Computed values

We ran PET-MAD-S 1.6 (machine-learned potential) on La2O3 in P-3m1 (+2.4% biaxial strain in the (10-10) plane, other dimensions held) and found that its strain energy is 13.14 meV/atom and its average in-plane stress (σ<sub>xx</sub> + σ<sub>yy</sub>)/2 (tensile > 0) is 5.104 GPa.

When Al3GaSb2As2 in Cmm2 (+3.6% biaxial strain in the (001) plane, other dimensions held) is calculated with DFT-PBEsol, the strain energy is 26.26 meV/atom and the average in-plane stress (σ<sub>xx</sub> + σ<sub>yy</sub>)/2 (tensile > 0) is 4.222 GPa.

We ran PET-OMat-S (machine-learned potential) on ε-titanium dihydride (+1% biaxial strain in the (110) plane) and found that its strain energy is 0.080 meV/atom and its average in-plane stress (σ<sub>xx</sub> + σ<sub>yy</sub>)/2 (tensile > 0) is 0.112 GPa.

We ran PET-OMat-S (machine-learned potential) on PdNi<sub>3</sub>Ge<sub>2</sub>Si<sub>2</sub> in No. 6 (-3% uniaxial strain along [100]) and found that its strain energy is 3.415 meV/atom and its tension-positive uniaxial stress is -2.533 GPa.

When InGa<sub>2</sub>As<sub>2</sub>Sb in No. 44 (+2% biaxial strain in the (001) plane) is calculated with PET-OMat-S (machine-learned potential), the strain energy is 5.063 meV/atom and the average in-plane stress (σ<sub>xx</sub> + σ<sub>yy</sub>)/2 (tensile > 0) is 1.455 GPa.

We ran MACE-MPA-0 (machine-learned potential) on IrPt in R-3m (+3% biaxial strain in the (10-10) plane) and found that its strain energy is 37.30 meV/atom and its average in-plane stress (σ<sub>xx</sub> + σ<sub>yy</sub>)/2 (tensile > 0) is 12.51 GPa.

We ran DFT (LDA) on MoWO<sub>6</sub> in No. 123 (+1.5% biaxial strain in the (001) plane) and found that its strain energy is 12.77 meV/atom and its average in-plane stress (σ<sub>xx</sub> + σ<sub>yy</sub>)/2 (tensile > 0) is 9.731 GPa.

When ScGaN<sub>2</sub> in No. 123 (-2.4% uniaxial strain along [100]) is calculated with DFT (LDA), the strain energy is 7.597 meV/atom and the tension-positive uniaxial stress is -10.17 GPa.

When Al<sub>3</sub>P<sub>2</sub>As in No. 156 (+0.75% uniaxial strain along [1-100]) is calculated with GFN1-xTB (tight binding), the strain energy is 0.354 meV/atom and the tension-positive uniaxial stress is 0.702 GPa.

When brookite titania (+1.2% biaxial strain in the (001) plane) is calculated with rigid-ion Morse (force field), the strain energy is 3.473 meV/atom and the average in-plane stress (σ<sub>xx</sub> + σ<sub>yy</sub>)/2 (tensile > 0) is 4.348 GPa.

We ran PET-MAD-S 1.6 (machine-learned potential) on Ti<sub>2</sub>SiGe in No. 47 (-3% biaxial strain in the (001) plane) and found that its strain energy is 23.97 meV/atom and its average in-plane stress (σ<sub>xx</sub> + σ<sub>yy</sub>)/2 (tensile > 0) is -9.199 GPa.

When SnSi11 in R3 (+4.5% biaxial strain in the (0001) plane) is calculated with DFT (LDA), the strain energy is 51.42 meV/atom and the average in-plane stress (σ<sub>xx</sub> + σ<sub>yy</sub>)/2 (tensile > 0) is 8.161 GPa.